Simulation summary

Within PBEsol on r2SCAN+rVV10 geometries, an unsupported 6-cation-layer HfO2 (001) slab cleaved from the tetragonal P42/nmc phase (indexing cell 3.6 Å × 3.6 Å × 5.2 Å, HCl uptake of 1 per 25 Å² per side) (remark: not checked against measurements; the film left that phase as it relaxed, and what it became depends on the search) is found to have a surface excess energy per unit area relative to the parent crystal and gaseous HCl at 0 K, averaged over both sides of 0.160 J/m², an energy above the monoclinic bulk (space group P21/c), with HCl referenced to the free molecule at 0 K of 177.2 meV per cation and an adsorption energy per HCl relative to the bare film (negative if favorable) of -2.037 eV.